Task: estimate the r2SCAN result for interstitial C at the coincidence interface of tetragonal MoSi2(110) with bcc Ta(110) (most favorable interstitial site, one solute per 1.06 nm² of interface, 3:7 coincidence of surface cells, twist angle 24.7°, in-plane strains of 1.4% and -3.1% in Ta) (remark: not checked against measurements; an idealized interface, with no sites tried inside the Ta).
Answer: ΔE for moving the solute from an interstitial site in bulk MoSi$_{2}$ to the segregation site (negative = downhill) -5.03 eV

Q: What does r2SCAN give for interstitial nitrogen at the coincidence boundary between the (110) face of tetragonal MoSi$_{2}$ and the Ti-terminated TiN(111) surface (0.71 nm² of interface per solute atom, surface cell ratio 4:9, relative rotation 0.1°, residual TiN strain 0.9% / 0.6%) (remark: not checked against measurements; an idealized interface, with no sites tried inside the TiN)?
A: The ΔE$_{seg}$ for the preferred segregation site, vs an interstitial site in bulk MoSi$_{2}$ (<0 = bound) is -3.84 eV.

Task: estimate the PBEsol result for the B interstitial at the coincidence interface between tetragonal MoSi$_{2}$(110) and Ta-terminated TaN(0001) (WC structure) (0.71 nm² of interface per solute atom, surface cell ratio 4:9, relative rotation 0.1°, residual TaN strain 2.8% / 2.5%) (remark: not checked against measurements; an idealized interface, with no sites tried inside the TaN).
Answer: ΔE$_{seg}$ for the preferred segregation site, vs an interstitial site in bulk MoSi$_{2}$ (<0 = bound) -2.13 eV